First-principles data

Formula  Case  Functional  Remark  Harmonic wavenumber (intensity-weighted mean) [cm-1]
(101)-oriented alpha-cristobalite SiO2 with 4.9 Q3 Si-OH surface sites per nm²  band of the antisymmetric N-C stretch of CH3 bonded to N (3 modes per cell) at the reacting site after the step Zn-O-H* + Hf(NMe2)4 → Zn-O-Hf(NMe2)3* + HNMe2 (earlier: ZnMe2 binds at O-H and loses Me as CH4, then H2O replaces the grafted group's Me with OH, releasing CH4), computational cell 1.6 nm² in area  r2SCAN+rVV10  such values missed their lab check in r2SCAN+rVV10; the product may have lower forms  1168